Simulation summary

r2SCAN+rVV10 predicts that CoCp2 adsorbed on Ru(0001), with a full layer of H in fcc hollows (undissociated, 0.99 molecules/nm²) (remark: not checked against measurements) has an adsorption energy E_ads (negative = exothermic) of -1.15 eV.

CCSD(T)//ωB97X-D3(BJ) gives gaseous IrH(CO) (name: carbonylhydridoiridium) (remark: not checked against measurements; includes a large, rough spin-orbit shift) an electron affinity (adiabatic) of 2.01 eV.

hybrid DFT (HSE06) predicts that the C_{N} defect in beta-Si3N4 (lowest formation energy configuration for each q) (remark: not checked against measurements) has an ε(0/+1) − E_v of 1.14 eV, a pressure coefficient of ε(+1/0) − E_V of 17 meV/GPa and a linear pressure coefficient of E_CBM − ε(+1/0) of -3 meV/GPa.

rev-vdW-DF2//PBE0-D3(BJ) predicts that the gas-phase reaction SiCl3OH → SiCl2OH + Cl (remark: not checked against measurements) has an enthalpy of reaction at 298 K of 446.2 kJ/mol.

DFT (r2SCAN) gives the 180° polarization domain wall on (31-40) in wurtzite-structure ZnO (kinked IDB*, kink spacing 3½ cells, migrating by kink motion, +1% biaxial strain perpendicular to the polar axis) (remark: not checked against measurements) a wall energy of 172.3 mJ/m², a domain-wall migration barrier per unit area of 55.3 mJ/m² and a polarization difference across the domain wall of 160.7 μC/cm2.

r2SCAN-D4/SMD//B3LYP-D4 with no outer waters predicts that the aqueous conversion of [Ta(C4H5NO4)(OH)3] (distorted octahedral, singlet, ligand bound by 1 amine N and 2 carboxyl O) to [Ta(C4H6NO4)(OH)4] (octahedral, singlet, ligand bound by 2 carboxyl O, protonated at amine N) (balanced by liquid water; ligand, in any protonation state: L-aspartate) (remark: not checked against measurements) has a standard free energy change ΔG° at 25 °C of 11.3 kJ/mol.

LAK on r2SCAN geometries gives an In atom (neighbours O at 2.08, 2.12, 2.18, 2.19 and 2.24 Å; nearest metal Zn at 3.24 Å; 4.14 Å from the defect) at an O vacancy (charge +1; the missing O was bonded to 2 In, 1 Ga and 1 Zn; nearest metals In at 1.8 Å, In at 2.1 Å, Ga at 2.1 Å, Zn at 2.7 Å and In at 3.1 Å) in amorphous InGaZnO4 (remark: not checked against measurements; a learned potential made the glass; the isotropic part lacks core polarization) an isotropic hyperfine constant A_iso of ¹¹⁵In of 65.2 MHz, a smallest-magnitude principal value of the ¹¹⁵In hyperfine tensor of 64.4 MHz, an intermediate-magnitude principal value of the ¹¹⁵In hyperfine tensor of 64.6 MHz and a largest-magnitude principal value of the ¹¹⁵In hyperfine tensor of 66.6 MHz.

r2SCAN-D4/SMD//B3LYP-D4 with 12 explicit outer waters predicts that the aqueous equilibrium HBr ⇌ Br⁻ + H⁺ (remark: the method's mean absolute error on like measurements is 2.0 log units; a species often fell apart among outer waters) has a pK_a at 25 °C of -14.2.

r2SCAN+rVV10 predicts that GaN(0001) (0.75 ML OH and 0.25 ML H2O filling the Ga top sites) + 1.9 HCl adsorbed per nm² (1.05 nm^2 surface supercell) (remark: a rebuilt layer, which a real surface needn't reach; the polar slab has an unscreened field; the starting surface has a lower form) has a valence band maximum of the slab's upper half relative to vacuum of -7.15 eV and an E_LUMO − E_vac for the upper half of the slab of -3.58 eV.

r2SCAN+rVV10 predicts that the band of the Si-N stretch of NH bonded to Al and Si (mixed with the skeletal bend at Si bonded to three C and N; bend of NH bonded to three Al; one mode per cell) at the reacting site after the step N-H* + SiMe3(NMe2) → N-SiMe3* + HNMe2 on NH2/H-terminated AlN(10-10) (one NH2 on each surface Al, one H on each surface N) (supercell cross-section 0.9 nm²) (remark: the product may have lower forms) has an ω_harm of 927 cm^-1.

DFT (PBEsol) predicts that perovskite SrHfO3 containing 1 Sr vacancy and 2 interstitial H per 8 formula units (most stable configuration found, stress-free, Pm symmetry, pseudocubic setting (a ≤ b ≤ c)) (remark: not checked against measurements) has an a of 4.041 angstrom, a length of lattice vector b of 4.079 angstrom, a length of lattice vector c of 4.094 angstrom, a V_cell/Z of 67.49 Å3, an average bond angle at the anions bridging octahedra of 155.9 degrees and a max. cell-angle deviation from 90° of 0.3 degrees.

ωB97M-V/SMD//B3LYP-D4 predicts that the second transition state in the aqueous cleavage of the In-O bond of In(OH)2(H2O)-OGa(OH)2(H2O) (a cluster model of an oxide of In, Ga, Zn or Sn, such as IGZO or ITO) by HF (3 further explicit waters, etchant at 1 mol/L, a path on which the metal first binds the new group; at this point: In-O breaks) has an In-O Wiberg bond order (bond to the leaving group) of 0.06, an IAO partial charge of the central In of 1.66 e and a net atomic charge of the leaving O from IAO population analysis of -0.87 e.